| Crystal | Symmetry | Case | Functional | Result |
|---|---|---|---|---|
| MnFe6Ge6 | P6/mmm, no. 191 | - | DFT (LDA) | net spin moment 0.89 μB/atom |
| FeCo2Pt5Ni2 | P4/mmm | (110) surface, 5.7 Å film | DFT-PBEsol | net spin moment 1.05 μB/atom |
| Ta2WMoC4 | P3m1 | neutral Ta-on-W antisite, 32-atom cell, from the pure elements | DFT-r2SCAN | formation enthalpy -0.07 eV |
| Ca8Pt16Al11GaSi4 | Imm2, no. 44 | - | HSEsol | average DOS within approximately ±0.4 eV of the Fermi level 0.378 states/eV per atom |